rhombohedral Fe₆C₃N₂ (space group R3̄m) (keeping the Al₆C₃N₂ lattice) was studied in MACE-MPA-0 (machine-learned potential), where its bulk modulus equals 93 GPa. tetragonal UAsSe (space group P4/nmm) was studied in PBEsol, where its bulk modulus equals 98 GPa. Measurements on it find a bulk modulus of 99 GPa.